DFT results

Within rev-vdW-DF2, the reaction Ti(C2H5)CpCl2* → TiCpCl2* + C2H5* on Al-terminated Al3Ti(110) (remark: the barrier may be far too high, as the path may not begin at the reactant's lowest pose) is found to have a stretched Ti-C bond length in the TS geometry (bond breaking) of 2.82 Å, a ν‡ (magnitude of the imaginary frequency, fixed slab) of 15 cm^-1, a net Bader charge of the adsorbate at the transition state of -1.20 e and a ΔZPE‡ (forward) of 0.04 eV.
Within rev-vdW-DF2, the reaction Ti(NH2)(Cp)* → Ti(NH2)* + (Cp)* on N/Ti-terminated TiN(100) is found to have a stretched Ti-C bond length in the TS geometry (bond breaking) of 3.25 Å, a ν‡ (magnitude of the imaginary frequency, fixed slab) of 69 cm^-1, a net Bader charge of the adsorbate at the transition state of -0.23 e and a ΔZPE‡ (forward) of -0.08 eV.
the reaction Ti(CH3)I3* → TiI3* + CH3* on Al-terminated γ-TiAl(110) was studied in rev-vdW-DF2, where its stretched Ti-C bond length in the TS geometry (bond breaking) equals 3.70 Å, its ν‡ (magnitude of the imaginary frequency, fixed slab) equals 60 cm^-1, its net Bader charge of the adsorbate at the transition state equals -1.54 e and its ΔZPE‡ (forward) equals -0.04 eV.
Within rev-vdW-DF2, Ti(CH₂)(CH₃)* → Ti(CH₃)* + CH₂* on TiSi₂(021) (C49, Si-term., a < c < b) is found to have a stretched Ti-C bond length in the TS geometry (bond breaking) of 2.68 Å, a ν‡ (magnitude of the imaginary frequency, fixed slab) of 192 cm^-1, a net Bader charge of the adsorbate at the transition state of -0.24 e and a ΔZPE‡ (forward) of 0.00 eV.